Computed values

With HSE, we obtain for fluorite-type HgF2 a calculated smallest direct band-gap energy Eg,dir of 2.90 eV and a ρ_calc of 9.19 g/cc.